First-principles data

compound  functional  remark  energy difference between substitutional Cr and the most stable state of Cr there [eV]  energy of the Cr_Ru–V_Ru pair relative to the most stable Cr state there [eV]
Cr diffusion in bulk hcp Ru  r²SCAN  this method missed its lab check  0.00  2.84